We ran r2SCAN meta-GGA on Ga₂Ru₂Sc (space group P4/mbm, No. 127) and found that its imaginary part of the interband dielectric function at 0.5 eV is 29, its imaginary part of the interband dielectric function at 0.75 eV is 33, its imaginary part of the interband dielectric function at 1 eV is 45, its imaginary part of the interband dielectric function at 1.25 eV is 32, its imaginary part of the interband dielectric function at 1.5 eV is 29 and its imaginary part of the interband dielectric function at 2 eV is 24.
When Mn3Sb4(N2H4)2(OH)2S8 (space group P-1) is calculated with r²SCAN+rVV10 shifted to the HSE06 gap, the RI (long-wavelength limit) is 2.49, the ε_inf is 6.19, the refractive index at a wavelength of 589 nm is 2.69, the birefringence Δn at long wavelengths is 0.249, the 589 nm birefringence is 0.337 and the threshold energy for direct absorption of 1 per micrometer is 2.52 eV.
We ran r2SCAN meta-GGA on CuMnPt₂ (space group P4/mmm, No. 123) and found that its bare Drude plasma energy is 5.53 eV, its plasmonic quality factor −ε1/ε2 at 633 nm is 0.03, its solar absorptivity of the opaque material is 37 %, its fraction of daylight transmitted by a 10-nm-thick film is 19 % and its average interband ε₂ between 800 and 2500 nm is 36.
When CaCu₄Pd (space group P6̄m2, No. 187) is calculated with r2SCAN meta-GGA, the color coordinate L* is 80, the a* coordinate in CIELAB color space is 3, the CIE 1976 b* coordinate is 6 and the chroma (C*ab) is 6.